According to r²SCAN, WRu$_{15}$Si$_{16}$ [Fm-3m, #225] has a modulus of elasticity in shear of 111 GPa and an elastic modulus of 294 GPa.
According to r2SCAN+rVV10, Cs$_{4}$ZnSe$_{3}$ [P-1, #2] has a modulus of elasticity in shear of 5 GPa and an elastic modulus of 13 GPa.
According to r²SCAN, Pa3Si [I4/mmm] has a modulus of elasticity in shear of 68 GPa and an elastic modulus of 170 GPa.
At the r²SCAN level, BaCu$_{2}$O$_{4}$ [P2/m, #10] shows a modulus of elasticity in shear of 26 GPa and an elastic modulus of 69 GPa.
According to r2SCAN+rVV10, NaLi$_{2}$SF [P6$_{3}$/mmc, #194] has a modulus of elasticity in shear of 29 GPa and an elastic modulus of 70 GPa.
According to r2SCAN+U+rVV10, cupric nitrate (Cu(NO$_{3}$)$_{2}$) [Cmc2$_{1}$, #36] has a modulus of elasticity in shear of 10 GPa and an elastic modulus of 26 GPa.
At the r²SCAN level, BaZr6Sn [Cmcm] shows a modulus of elasticity in shear of 25 GPa and an elastic modulus of 63 GPa.
According to r2SCAN+rVV10, zirconium silicon selenide (ZrSiSe) [I4/mmm, #139] has a modulus of elasticity in shear of 65 GPa and an elastic modulus of 160 GPa.
At the r2SCAN+rVV10 level, Sr$_{3}$CuAsTe$_{2}$ [P6$_{3}$/mmc, #194] shows a modulus of elasticity in shear of 30 GPa and an elastic modulus of 75 GPa.
At the r²SCAN level, Th$_{5}$Be$_{4}$Ga$_{2}$Ge$_{2}$Si$_{3}$ [P-6m2, #187] shows a modulus of elasticity in shear of 73 GPa and an elastic modulus of 177 GPa.
At the r²SCAN level, ScCu3As2 [P-3m1] shows a modulus of elasticity in shear of 31 GPa and an elastic modulus of 85 GPa.
According to r2SCAN+U, Al$_{2}$VO$_{4}$ [Imma, #74] has a modulus of elasticity in shear of 115 GPa and an elastic modulus of 292 GPa.
According to r²SCAN, Y$_{9}$Rh$_{4}$Pd$_{23}$ [P4/mmm, #123] has a modulus of elasticity in shear of 62 GPa and an elastic modulus of 161 GPa.
At the r2SCAN+rVV10 level, Sn$_{3}$Te$_{2}$Se [P-3m1, #164] shows a modulus of elasticity in shear of 32 GPa and an elastic modulus of 79 GPa.
At the r2SCAN+rVV10 level, SrGa$_{2}$Te$_{4}$ [P4/nbm, #125] shows a modulus of elasticity in shear of 18 GPa and an elastic modulus of 44 GPa.
At the r2SCAN+rVV10 level, ZnAlSbTe [Pca2$_{1}$, #29] shows a modulus of elasticity in shear of 28 GPa and an elastic modulus of 71 GPa.
According to r²SCAN, Cd$_{2}$Pt$_{2}$O$_{7}$ [Fd-3m, #227] has a modulus of elasticity in shear of 86 GPa and an elastic modulus of 223 GPa.
At the r²SCAN level, Ra$_{4}$CuAsS$_{3}$ [P-3m1, #164] shows a modulus of elasticity in shear of 24 GPa and an elastic modulus of 61 GPa.
At the r²SCAN level, Tl$_{3}$Al$_{5}$O$_{12}$ [Ia-3d, #230] shows a modulus of elasticity in shear of 83 GPa and an elastic modulus of 212 GPa.
According to r²SCAN, molybdic oxide (MoO$_{3}$) [Pmc2$_{1}$, #26] has a modulus of elasticity in shear of 40 GPa and an elastic modulus of 84 GPa.
At the r²SCAN level, Ag$_{3}$B$_{5}$O$_{9}$ [P2$_{1}$2$_{1}$2$_{1}$, #19] shows a modulus of elasticity in shear of 47 GPa and an elastic modulus of 119 GPa.
According to r²SCAN, MnCo$_{3}$Si$_{4}$ [R3, #146] has a modulus of elasticity in shear of 140 GPa and an elastic modulus of 349 GPa.
According to PBEsol, Sr$_{3}$Ga$_{3}$Ge$_{2}$NbO$_{14}$ [P321, #150] has a modulus of elasticity in shear of 43 GPa and an elastic modulus of 113 GPa.
According to r²SCAN, MnPtAl [P63/mmc] has a modulus of elasticity in shear of 56 GPa and an elastic modulus of 150 GPa.